Calculated properties

1. Sm-substituted m-phase HfO2 (P21/c) with a Sm cation fraction of 18.8% and a compensating O-vacancy fraction of 4.69%, unstressed, disorder represented by a single Hf26Sm6O61 quasirandom cell: r²SCAN+rVV10 lattice angle β 98.3 deg, cell volume normalized per cation site 35.75 Å³
2. monoclinic (P21/c) Hf0.5Zr0.5O2 with Al on 3.12% of the cation sites, Y on 3.12% of the cation sites and compensating vacancies on 1.56% of the O sites, stress-free, one quasi-random Hf15Zr15AlYO63 cell: r²SCAN+rVV10 lattice angle β 99.4 deg, cell volume normalized per cation site 34.59 Å³
3. ZrO2:Nb,N (P21/c monoclinic) with 6.25% cation-site Nb and 3.12% anion-site N, unstressed, disorder represented by a single Zr30Nb2O62N2 quasirandom cell: r²SCAN+rVV10 lattice angle β 99.2 deg, cell volume normalized per cation site 34.92 Å³
4. Ti-doped m-Hf0.5Zr0.5O2 (P21/c), 12.5 cat% Ti, polar-phase (001) in-plane lattice, ε∥ = +2%, this phase in its lowest-energy epitaxial orientation, single quasirandom Hf14Zr14Ti4O64 supercell: r²SCAN+rVV10 lattice angle β 99.5 deg, cell volume normalized per cation site 34.18 Å³, σ∥ (mean in-plane stress, tensile positive) -0.1 GPa